Formula	Case	Functional	Remark	Result
the reaction (CH3)2NNH2* → CH3N(CH2)NH2* + H* on Ru(0001) precovered with 1.3 dmpd per nm²	1.59 nm² cell, dmpd: 2,4-dimethylpentadienyl	RPBE//rev-vdW-DF2	the clean surface's cell may differ in width	transition-state destabilisation relative to the clean surface, both energies referenced to the gas (positive = less stable) 0.48 eV
the transition state of the gas-phase silylation Ni(tmeda)Cl2 + SiH2Cl2 → Ni(SiHCl2)(tmeda)Cl + HCl	singlet path; tmeda: tetramethylethylenediamine	ωB97X-D3(BJ)	spin-contaminated	first-reactant net spin population, absolute value 0.06
V_O–2F complex near the interface of a-Hf0.5Zr0.5O2 on a-SiO2	1.2 Å into the a-Hf0.5Zr0.5O2 from interface 1	HSE06 hybrid DFT	one site in one model; a nearby site is lower; a lower state of another sort isn't counted; a lower structure may be missing; includes a wider rearrangement of the stack; not checked against measurements	E_reaction (passivation, F2 reservoir) at EF = E_midgap of amorphous Hf0.5Zr0.5O2, negative for exothermic -7.85 eV; passivation reaction energy (negative if exothermic) from 2 HF, releasing H2, Fermi level at mid-gap of amorphous Hf0.5Zr0.5O2 -2.04 eV
an adatom of Ca on free-standing monolayer 2H-WSe2	-	HSE06 hybrid DFT	-	equilibrium charge state at midgap 1 e; q_max (stable charge states) 2 e; lower end of the range of stable charges 0.00 e